First-principles data

## Ba2ScGaO4F2 [I4/mmm]
WC results
electron effective mass: 0.46 m₀

## PtS4Zr, ultrathin sheet, lattice parameters set to HfZrS4 values
DFT-PBEsol results
electron effective mass: 0.50 m₀

## H-LaBO3 [P21/m]
DFT-PBEsol results
electron effective mass: 1.91 m₀

## CuS2Sb [C2/c, no. 15]
DFT-PBE results
electron effective mass: 0.58 m₀

## CsKMgTe2 [P-4m2, no. 115]
DFT (LDA) results
electron effective mass: 0.28 m₀

## Al3Ga2In2P7 [I-4m2, no. 119], -1% axial strain in the [001] direction
DFT-PBEsol results
electron effective mass: 0.34 m₀

## B4GaP5 [Cm, no. 8], under biaxial strain of -1.2% in the (001) plane
LAK results
electron effective mass: 0.33 m₀

## Na2O2Pt [Immm, no. 71], under biaxial strain of -1.2% in the (001) plane
DFT-PBEsol results
electron effective mass: 0.84 m₀

## HfS4Sn [P3m1, no. 156]
PBE+D3(BJ) results
electron effective mass: 0.55 m₀

## HfO4Si [F-43m, no. 216]
GLLB-SC results
electron effective mass: 0.69 m₀

## GeHf3N8Sn4 [Pm, no. 6], +1% equibiaxial strain in (100), other strain components zero
DFT (LDA) results
electron effective mass: 0.50 m₀

## pyrite-type RuS2
DFT-PBEsol results
electron effective mass: 0.34 m₀